BEEF-vdW on rescaled rev-vdW-DF2 geometries run on subsurface O_i beneath Co/Si-terminated CoSi₂(110), least tightly bound of 8 adsorbed O per cell (9.9 per nm²), incorporated at its most favorable site up to 2.15 Å into the slab, with the others kept on the surface (remark: the same calculation in rev-vdW-DF2 missed its lab check on pure metals; metastable, as a structure with a displaced host atom lies lower) finished: energy relative to O on the surface = 1.04 eV